First-principles data

compound  symmetry  method  G_VRH [GPa]  VRH-averaged elastic modulus E [GPa]  elastic modulus C11 [GPa]  elastic modulus C12 [GPa]  elastic modulus C13 [GPa]
Cs3 F1 O4 Te1  I4/mcm  r2SCAN  12.78  32.56  36.84  13.12  19.18